Calculated properties

compound & space group & method & elastic-constant Debye temperature T$_{D}$ [K] \\
\hline
Hf$_{2}$Rh$_{2}$AsP & P-4m2 & optB88-vdW & 292.8 \\